Computed values

Sc5C (R-3m) | r²SCAN (remark: metallic, and in good metals electrons carry most of the heat) | bulk over shear modulus: 1.80 | longitudinal sound speed: 6.24 km/s | transverse sound speed: 3.52 km/s | mean sound speed: 3.92 km/s | Debye temperature: 418 K | minimum lattice thermal conductivity: 0.95 W/(m K)